Simulation summary

## uncharged aqueous species [MoF<sub>3</sub>(OH)(H<sub>2</sub>O)<sub>2</sub>], distorted octahedral, triplet
ωB97M-V/SMD//B3LYP-D4 with no outer waters results
lowest Wiberg bond order from Mo to F: 0.56
highest Wiberg bond order from Mo to F: 0.62
Wiberg bond order from Mo to hydroxide: 0.96
lowest Wiberg bond order from Mo to water: 0.24
highest Wiberg bond order from Mo to water: 0.30

## [MoOF<sub>4</sub>(OH)]²⁻(aq), spin-1/2 octahedral complex
ωB97M-V/SMD//B3LYP-D4 with no outer waters results
lowest Wiberg bond order from Mo to F: 0.38
highest Wiberg bond order from Mo to F: 0.51
Wiberg bond order from Mo to oxo: 1.79
Wiberg bond order from Mo to hydroxide: 0.66

## MoF<sub>3</sub>(OH)<sub>2</sub>(H<sub>2</sub>O)⁻ (aq), distorted octahedral, triplet
ωB97M-V/SMD//B3LYP-D4 with no outer waters results
lowest Wiberg bond order from Mo to F: 0.46
highest Wiberg bond order from Mo to F: 0.53
lowest Wiberg bond order from Mo to hydroxide: 0.79
highest Wiberg bond order from Mo to hydroxide: 0.86
Wiberg bond order from Mo to water: 0.22